Simulation summary

- Co1 P1 Te1(100) slab (space group Pmn2₁, No. 31), 3.6 Å film: PBEsol density of states within about 0.2 eV of the Fermi level 0.839 states/eV per atom
- Ta-Cu-Ga compound Ta₄CuGa (space group I422, No. 97), Cu-site Ni, 1 in 4: LDA density of states within about 0.4 eV of the Fermi level 0.780 states/eV per atom
- V-W-Ru compound V₄WRu (space group Cmmm, No. 65): MACE-MPA-0 (machine-learned potential) (remark: without LO-TO splitting) highest zone-center phonon frequency 319 cm⁻¹
- cesium hexafluorotitanate(110) slab (space group Fm3̄m, No. 225), 9.5 Å film: HSE06 calculated band gap 7.1 eV
- cesium rubidium mercury telluride CsRbHgTe (space group F4̄3m, No. 216), Te-site Sb, 1 in 8: LDA (remark: doubtful: it includes the strain energy of another functional's geometry) substitution energy 2.3 eV
- Li2MgTiO4 (space group I-4m2), (100) surface, 4.0 Å film: HSE06 mean distance to the nearest neighbour 1.928 Å, distance between the film's outermost nuclei 2.440 Å, shortest distance between two atoms 1.782 Å
- MgScHf (space group P4/nmm), (100) surface, 9.5 Å film: PET-OMat-S (machine-learned potential) surface energy 1.2 J/m²
- strontium metatantalate (space group Pnma, No. 62), Sr-site K, 1 in 4: N12-SX calculated widest gap near the Fermi level 3.493 eV, calculated gap between filled and empty levels 1.270 eV, net spin moment of the cell 1 μB, largest spin moment on one atom 0.610 μB [experiment: undoped SrTa2O6 (orthorhombic, Pnma): band gap = 4.4 eV]
- manganese iron silicide Mn₃Fe₂Si₃ (space group P6₃/mcm, No. 193), Si-site Bi, 8.33% Bi: r2SCAN lattice constant a 7.018 Å, lattice constant c 4.765 Å, mean distance from the doped site to its 11 nearest neighbours 2.695 Å, change in volume per atom 4.596 %
- V-Mo compound VMo₈ (space group I4/mmm, No. 139), (110) surface plane, 13.2 Å film: r2SCAN+SOC density of states within about 0.2 eV of the Fermi level 0.670 states/eV per atom
- La-Rh-Pd-In compound LaRhPdIn₂ (space group P4/nmm, No. 129), (100) surface plane, 4.5 Å film: HSE06 work function 3.5 eV
- cesium zinc indium phosphide CsZnInP₂ (space group C2/m, No. 12), (010) surface plane, 8.3 Å film: PBEsol ionization potential 3.8 eV